First-principles data

When Hf₆Al₂N(111) surface (space group Fm-3m, #225) (film thickness 10.0 Å) is calculated with GGA-PBEsol, the work function is 4.3 eV.
When Ti₂FeAl₃(10-10) surface (space group P6₃/mmc, #194) (film thickness 13.1 Å) is calculated with HSE (remark: doubtful), the work function is 4.0 eV.
We ran HSE on Mo₃Ge₂Si₄(001) surface (space group I4/mmm, #139) (film thickness 11.9 Å) and found that its work function is 4.6 eV.
We ran MS0 on a (001) slab of Nb₂Ru (roughly 10 Å in thickness, outermost Nb sites occupied by Ta) and found that its work function is 4.2 eV.